Calculated properties

[ωB97M-V//ωB97X-D3(BJ)] gas-phase dissociation VEt4⁻ → VEt3 + C2H5⁻ (remark: not checked against measurements): dissociation energy at 0 K = 3.71 eV
[HSE06] a-InGaZnO₄ model prepared by cooling at 3 K/ps, O vacancy with one H 4.1 Å away (charge 0; as H on metal; the missing O was bonded to 1 In, 1 Ga and 1 Zn; the metals nearest to the vacant site are In at 2.2 Å, Zn at 2.3 Å, In at 2.5 Å, Zn at 2.5 Å and Zn at 3.2 Å) (remark: not checked against measurements; a learned potential made the glass; the structure isn't a minimum in HSE06; it may ionize in a larger cell): energy relative to the mean of the two neighbouring charge states (positive if this form is never stable) = 1.97 eV
[HSE06] V_O–N pair near the monoclinic HfO₂(001)/amorphous SiO₂ heterointerface, 1.5 Å from interface 1 in m-HfO₂ (remark: one site in one model; shallow levels aren't counted; the defect moves or rebonds away from this site; includes a wider rearrangement of the stack; a more oxidized form may be more stable): stable charge with the Fermi level at the VBM of monoclinic HfO2 = 5 e, stable charge with the Fermi level at the CBM of monoclinic HfO2 = -1 e
[HSE06 on r²SCAN geometries] amorphous Ga-Zn oxide (Ga:Zn = 5:1), O atom (bonded to 3 Ga and 1 Zn at 1.96 to 2.06 Å), defect-free, quenched sample 4 (remark: such values missed their lab check; a learned potential made the glass): quadrupole coupling C_Q of ¹⁷O = -2.86 MHz
[r²SCAN ΔSCF on r²SCAN+rVV10 geometries] adsorbate-free Ta (110) facet, surface Ta atom (bonded to 10 Ta, and to Cl and Hf of the adsorbate; 0.1 Å above the adsorbate-free surface's top heavy atom) beside the adsorbed product of the step HfCl4 → HfCl3* + Cl*, at a coverage of 0.81/nm² (remark: its lab check passed, but had no case like this; the product may have lower forms): core-level Ta 4f7/2 binding energy (from the Fermi level, calibrated to one measured line) = 22.08 eV, core-level Ta 4f7/2 binding-energy shift (relative to the substrate's own line) = 0.51 eV, initial-state part of the Ta 4f7/2 shift (relative to the substrate's own line) = 0.58 eV, final-state (screening) part of the Ta 4f7/2 shift (relative to the substrate's own line) = -0.07 eV
[r²SCAN+rVV10] adsorbate-free In₀.₅Ga₀.₅As(110), reaction AsH3(g) → AsH2* + H* (dissociative adsorption; AsH2 goes to the Ga atom and H to the As atom) at two bonded surface atoms (bare Ga and bare As), 1.46 nm² surface cell (remark: one random arrangement of the alloy): As-Ga distance at the transition state (a bond that the reaction forms) = 2.58 Å, H-As distance at the transition state (a bond that the reaction forms) = 1.85 Å, As-H distance at the transition state (a bond that the reaction breaks) = 2.07 Å, lower bound on the transition state's imaginary frequency = 626 cm-1
[r²SCAN+rVV10 with HSE06 band edges] α-arsenic tritelluride (#12), titanium-for-arsenic substitution, 4i Wyckoff site, 6 Te neighbours, mean distance 2.87 Å, most favourable growth conditions, Δμ_Ti = -2.48 eV and Δμ_As = 0 eV relative to the elemental phases (remark: not converged with the cell's size; not checked against measurements): formation energy with Fermi level at valence band top (charge -1) = 1.58 eV
[r²SCAN molecular dynamics] monoclinic HfO₂(1̄11), initially bare, with 10.7 HCl per nm² added, recoil ejection of HCl from the surface, HCl given 0.4301 eV along the outward surface normal as one unit, without covalent bonds to the substrate, Cl 2.95 Å beneath the top atom, 1.31 nm² cell, T = 0 K, one MD run (remark: may be off, as the trajectory didn't conserve energy well): kinetic energy of the HCl along the normal (at 34.3 fs) = 0.40 eV, kinetic energy of the HCl along the normal (at 70.3 fs) = 0.34 eV, kinetic energy of the HCl along the normal (at 107.8 fs) = 0.30 eV, kinetic energy of the HCl along the normal (at 149.8 fs) = 0.26 eV, kinetic energy of the HCl along the normal (at 194.8 fs) = 0.22 eV, kinetic energy of the HCl along the normal (at 241.3 fs) = 0.19 eV